Ag3Mn3VS8 [R-3m] (on the lattice of Ag3Mn3VSe8) was studied in r2SCAN, where its total magnetic moment per atom equals 0.87 μB/atom.
ReMoS₄ [P-6m2, #187] (at 1 GPa) was studied in r²SCAN+rVV10, where its total magnetic moment per atom equals 0.14 μB/atom.
Within AM05, InAgAuCo [I-4m2, #119] (at 3 GPa) is found to have a total magnetic moment per atom of 0.00 μB/atom.
AlGaFe [P4₂/mmc, #131] was studied in PBEsol (remark: not the ground state), where its total magnetic moment per atom equals 0.27 μB/atom.
Al₃Co₂Fe₇ [Immm, #71] (Immm order with 67% unlike pairs) was studied in v2-sregTM, where its total magnetic moment per atom equals 1.49 μB/atom.
V₃WO₈ [Cmmm, #65] (+2% biaxial strain in the (001) plane) was studied in r2SCAN, where its total magnetic moment per atom equals 0.42 μB/atom.
full-Heusler GaCo₂Fe (+1.6% biaxial strain in the (001) plane, other dimensions held) was studied in PBEsol, where its total magnetic moment per atom equals 1.25 μB/atom. When unstrained GaCo2Fe (Fm-3m) is measured, the saturation moment per atom is 1.29 μB (at 4.2 or 5 K).
Mn₃Se₄ [P6₃/m, #176] (spins alternating (0001) planes) was studied in PBEsol, where its total magnetic moment per atom equals 0.00 μB/atom.